Simulation summary

[r2SCAN+rVV10] KGaCl4 (potassium tetrachlorogallate) in Pnna: average partial charge on potassium by Bader partitioning = 0.87 e, average partial charge on gallium by Bader partitioning = 1.66 e, average partial charge on chlorine by Bader partitioning = -0.63 e
[r2SCAN meta-GGA] ZrMgP2 in R-3m (remark: metallic, and in good metals electrons carry most of the heat): bulk/shear modulus ratio = 1.73, speed of longitudinal sound waves = 6.56 km/s, shear wave velocity = 3.75 km/s, average sound velocity = 4.17 km/s, Debye temperature T_D = 464 K, minimum lattice thermal conductivity = 1.1 W m-1 K-1